DFT results

hydroxylated (101) surface of α-cristobalite SiO2 with 4.9 single silanol groups nm⁻², etch step (*CH2)2(*O)SiF + CH3F(g) → (*CH2)(*O)SiF2 + *CH2(CH3) (CH3F breaking the Si-C back bond; CH2 in place of two of the site's O neighbours), periodic surface cell, 1.63 nm² in area by rev-vdW-DF2//r2SCAN+rVV10 (remark: not checked against measurements) -> adsorption energy before reaction (negative if bound) -0.40 eV, reaction energy (from the separated reactants to the product) 1.37 eV, reaction energy (from the separated reactants to the product, at the best site found) -1.12 eV
wurtzite gallium mononitride [P6_3mc, No. 186], Al incorporated on the Ga sublattice paired with a N interstitial, charge 0, spin 1/2, about C1 symmetry, nucleus: Ga with 4 N at 1.89 to 1.94 Å, 2.78 Å from the atom with the most spin by HSE06 (remark: the isotropic part lacks core polarization) -> principal ⁶⁹Ga hyperfine value (smallest in size) 78.4 MHz, principal ⁶⁹Ga hyperfine value (middle in size) 79.9 MHz, principal ⁶⁹Ga hyperfine value (largest in size) 118 MHz
HCP Ru(0001)–FCC Al(111) contact, bottom-up, ≤ 2.2% lattice strain, aligned close-packed directions by PBEsol + Landauer transport (remark: the same calculation in r2SCAN missed its lab check; an idealized interface) -> specific resistance 1.12 fΩ m², mean electron reflection probability (incident from the lower Ru) 65.4 %, mean electron reflection probability (incident from the upper Al) 62.4 %, Landauer conductance per area 0.5721 ×10¹⁵ S/m²
sphalerite-type AlN with B occupying 25% of the cation sublattice, fully relaxed, single Al36B12N48 SQS by HSE06 on r2SCAN+rVV10 geometries (remark: not checked against measurements) -> highest filled level relative to the wurtzite phase's (aligned at the anions) -0.68 eV, lowest empty level relative to the wurtzite phase's (aligned at the anions) -1.10 eV